Calculated properties

1. IrCs2Cl4Br2 (I4/mmm, tetragonal), (100) slab, 14.8-Å-thick slab: HSE06 (remark: doubtful: the cells may be in different spin or electronic states, so their differences needn't come from the stated change) theoretical bandgap energy 1.1 eV
2. Zn5CuAg4 (P4/mmm, tetragonal), (101) slab, 11.5-Å-thick slab: r²SCAN mean nearest-neighbour distance 2.619 Å, height difference between the highest and lowest nuclei in the film 12.18 Å, minimum interatomic distance 2.439 Å
3. chalcopyrite CGSe (I-42d, tetragonal), Ni(Ga), 1 out of 10: PBE0 (remark: doubtful: differences from other cells or methods may come from unequal k-meshes, smearings or other settings) total spin magnetic moment of the cell 3 Bohr magnetons
4. Sn4Ag (P4/nbm, tetragonal), (101) slab, 4.4-Å-thick slab: r²SCAN (remark: doubtful) DOS near EF (about ±0.2 eV) 0.361 states/eV per atom
5. Sn2InNi2, (100)-cut slab, film thickness ca. 9 Å, Miller indices {100} in the underlying tetragonal lattice, Sb substitution at the outermost Sn positions: WC (remark: doubtful) DOS near EF (about ±0.2 eV) 0.539 states/eV per atom
6. Sc6Ge2PTe3 (C2/m, monoclinic): PBEsol DOS near EF (about ±0.4 eV) 0.290 states/eV per atom
7. Ga2PAs (Pmc21, orthorhombic), Al(Ga) (site 4 of 4), Al doping level: 12.5%: HSE06 lattice parameter a 3.943 Å, b lattice parameter 7.889 Å, unit-cell parameter c 11.13 Å, average bond length at the dopant site (4 nearest neighbors) 2.410 Å, ΔV/V (per-atom volumes) 0.053 %
8. Sb2Se2Te (R-3m, rhombohedral), S(Te), 1 out of 7: SCAN+rVV10 (remark: doubtful: it includes the strain energy of another functional's geometry) energy of substitution -0.2 eV
9. ZnNaCsS2 (C2/c, monoclinic): HSE06 theoretical minimum direct band gap 3.543 eV
10. Zn8Pt2Mn (Immm, orthorhombic), (010) slab, 10.5-Å-thick slab: HSE06 (remark: not the ground state) work function 4.3 eV
11. Al2In3PSb4 (R3m, rhombohedral), (11-20) slab, 4.4-Å-thick slab: PBEsol ionization energy 5.1 eV
12. Ba2IrO4 (I4/mmm), Fe substituting for Ir, 1 in 5: r²SCAN (remark: doubtful) DOS near EF (about ±0.4 eV) 0.300 states/eV per atom, spin polarization ratio near the Fermi energy -52.15 %, total spin magnetic moment of the cell 9.996 Bohr magnetons
13. Nb2Fe3Co (R-3m), Pt substituting for Co, 1 in 4: HSE06 energy of substitution -1.2 eV
14. Mg2BaGe2 (I4/mmm, tetragonal): r²SCAN DOS near EF (about ±0.4 eV) 0.262 states/eV per atom
15. AlZrMg (P-62m, hexagonal): r2SCAN+rVV10 (remark: doubtful: it includes the strain energy of another functional's geometry) formation enthalpy -0.3 eV per atom
16. YZr2Cu9 (R-3m), neutral Zr-on-Cu antisite (site 1 of 3), 36-atom cell: HSE03 DOS near EF (about ±0.4 eV) 0.696 states/eV per atom
17. Al2Ga5InN8 (P-4m2, tetragonal), O(N) (next to 1 Al and 3 Ga), 1 out of 16: r2SCAN+D4 (remark: doubtful) energy of substitution -0.7 eV
18. osmium monosilicide (Pm-3m, cubic), Cu(Os), 1 out of 16: rMS-RPBEl energy of substitution 1.9 eV
19. Fe4Mn (Fmmm, orthorhombic), (010) slab, 3.9-Å-thick slab: r²SCAN (remark: doubtful: it includes the strain energy of another functional's geometry) surface energy γ 2.6 J m-2
20. NiMg4O5 (C2/m, monoclinic): r²SCAN magnetization M 0.2 μB/atom
21. Ag2Mg4Sr (P42/mnm, tetragonal): PET-MAD-S 1.6 (machine-learned potential) lowest Γ-point phonon frequency excluding acoustic modes (imaginary reported as negative) 64.13 cm^-1
22. Hf2MnIr (P4/mmm), (110) surface, 4.5 Å film: HSE06 theoretical bandgap energy 0.0 eV
23. Bi2AuZr6 (P31m, trigonal), Hf(Zr) (11-fold site), 1 out of 18: HSE06 energy of substitution 0.4 eV
24. Pt3Co2 (I4/mmm, tetragonal), (110) slab, 5.7-Å-thick slab: HSE06 DOS near EF (about ±0.2 eV) 0.363 states/eV per atom, spin polarization ratio near the Fermi energy -39.91 %, largest on-site spin moment 2.538 Bohr magnetons